DFT results

Q: What does r²SCAN give for V2CAs in P63/mmc?
A: The bulk modulus K is 216 GPa.

Q: What does r²SCAN give for HfGeS in P4/nmm?
A: The crystal density is 9.02 g/cm3, the energy above the lowest-energy combination of other phases is -42 meV atom⁻¹, the atomization energy per atom is 5.58 eV per atom and the DOS at E<sub>F</sub> is 0.13 per eV per atom.
When HfGeS (P4/nmm) is measured, the density is 9.09 g/cm³ (tetragonal, X-ray density).